Calculated properties

We ran PBEsol on orthorhombic Rb4Li2BiSb (space group Amm2, No. 38) (ε = +3% along [001], all other strain components zero) and found that its calculated direct gap E_g,dir is 0.662 eV. When Na2PdC2 (space group P-3m1) is calculated with PET-MAD-S 1.6+D3(BJ) (machine-learned potential), the volume is 17.3 Å³/atom. We ran HSE06 on ScLaAgCu (space group F-43m) and found that its density of states within about 0.2 eV of the Fermi energy is 0.557 states/eV per atom. We ran HSE06 on rhombohedral LaPd2Al (space group R-3m, No. 166) and found that its density of states within about 0.2 eV of the Fermi energy is 0.446 states/eV per atom and its ⟨v_F⟩ is 6.395 10⁵ m/s. We ran WC on orthorhombic PdAuCuIn (space group F222, No. 22) and found that its density of states within about 0.4 eV of the Fermi energy is 0.344 states/eV per atom. When tetragonal InHfSb (space group P4/nmm, No. 129) is calculated with HSE06, the lowest Γ-point phonon frequency excluding acoustic modes (imaginary reported as negative) is 53.40 cm-1. We ran HSE06+D3 on trigonal GaBiCl6 (space group P312, No. 149) and found that its volume is 28.7 Å³/atom. When tetragonal CsRbOsO4 (space group I-4, No. 82) is calculated with HSE06, the heat of formation is -1.32 eV/atom. When trigonal Li2HfBr6 (space group P-31m, No. 162) is calculated with HSE06+D3, the lattice parameter along the a axis is 6.665 Å, the c-axis length is 6.451 Å, the density is 4.495 g/cm3 and the nearest-neighbor distance averaged over all atoms is 2.630 Å. We ran HSE06 on orthorhombic Ta3In (space group Cmmm, No. 65) (remark: doubtful: it includes the strain energy of another functional's geometry) and found that its structural energy difference relative to the P4/mmm form is 52.08 meV/atom. We ran PBEsol on monoclinic Ta5Ru (space group C2/m, No. 12) and found that its bulk modulus B_0 is 231 GPa. When rhombohedral CuGePS (space group R3m, No. 160) is calculated with HSE06, the volume is 18.9 Å³/atom. When WMoSiGe3 (space group Cm) is calculated with PET-OMAD-S (machine-learned potential), the heat of formation is -0.22 eV/atom. We ran LDA on K3In2I5 (space group C2/m) and found that its heat of formation is -1.37 eV/atom. We ran PET-OMAD-S (machine-learned potential) on monoclinic YMoN3 (space group P21/m, No. 11) and found that its volume is 15.1 Å³/atom. We ran HSE06@PBE on rock-salt CsF (space group Fm-3m) (-0.8% uniaxial strain along [001]) and found that its calculated E_gap is 7.38 eV. As measured, unstrained CsF (rocksalt, Fm-3m) has a band gap of 9.9 eV.